DFT results

Calculations on the Ga–vacancy complex (GaSn–VO) in rutile SnO$_{2}$ (charge +2, spin 1/2, about Cs symmetry, nucleus: Sn with 6 O at 2.02 to 2.21 Å, 2.21 Å from the atom with the most spin) with DD-PBE0 on HSE06 geometries (remark: the isotropic part lacks core polarization) yield a Fermi contact term of the ¹¹⁹Sn hyperfine interaction of 98.9 MHz and an A$_{dip}$(¹¹⁹Sn) (A∥ = A$_{iso}$ + 2A_dip) of 4.65 MHz.